a (1 1 1)-oriented Ca₂Sn₂As₃P surface (C2) was studied in r2SCAN+rVV10 (remark: perhaps lowered by a distortion), where its surface energy equals 0.6 J/m2.
Within r2SCAN+rVV10, a (0 0 1)-oriented La₄Pt₃Si surface (Pmm2) is found to have a surface energy of 0.9 J/m2.
Within r2SCAN meta-GGA, the (31-2) surface of HgAu2GeSeS3 (Cm) is found to have a surface energy of 0.2 J/m2.
a (3 1 1)-oriented cubic Laves phase SrPd₂ surface was studied in r2SCAN meta-GGA, where its surface energy equals 1.1 J/m2.
a (0 0 1)-oriented Ta₄GaB surface (P4/nbm) was studied in r2SCAN meta-GGA, where its surface energy equals 2.7 J/m2.
Within r2SCAN meta-GGA, a (1 1 1̄)-oriented Fe₂Co₁₃ surface (C2/m) is found to have a surface energy of 2.7 J/m2.
The (0 1 0) surface plane of silver metasilicate (Ag₂SiO₃) (P2₁2₁2₁) was studied in r2SCAN meta-GGA, where its surface energy equals 0.8 J/m2.
Within r2SCAN+rVV10, a (0001)-oriented K₆BeO₄ surface (P6₃mc) (remark: may be polar) is found to have a surface energy of 0.7 J/m2.
a (1 0 1̄)-oriented Hf₂CuSi₂ surface (C2/m) was studied in r2SCAN meta-GGA, where its surface energy equals 2.1 J/m2.
The (10-3) surface of Pt5S4 (P21/c) was studied in r2SCAN+rVV10, where its surface energy equals 1.0 J/m2.
Within r2SCAN+rVV10, the (1 0 2) surface plane of cesium thiocyanate (CsSCN) (Pnma) is found to have a surface energy of 0.2 J/m2.
The (1 0 2) surface plane of lithium aluminum selenide (LiAlSe₂) (I4̄2d) was studied in r2SCAN meta-GGA, where its surface energy equals 0.6 J/m2.
a (3 1 1̄)-oriented Mg₂Ge₂As₃P surface (C2) was studied in r2SCAN+rVV10 (remark: may be polar), where its surface energy equals 0.9 J/m2.
a (112̄0)-oriented Hf₅Sn₃B surface (P6₃/mcm) was studied in r2SCAN meta-GGA, where its surface energy equals 1.6 J/m2.
Within RPBE, a (101̄2)-oriented PtCd₂In surface (P6₃/mmc) is found to have a surface energy of 0.6 J/m2.
a (3 3 1̄)-oriented Mg₃TeSe₂ surface (Cc) was studied in r2SCAN+rVV10, where its surface energy equals 0.6 J/m2.